First-principles data

Q: What does DFT-r2SCAN give for alpha-NaSbS2?
A: The average phonon frequency of the Na atoms is 139 1/cm, the average phonon frequency of the Sb atoms is 111 1/cm and the average phonon frequency of the S atoms is 203 1/cm.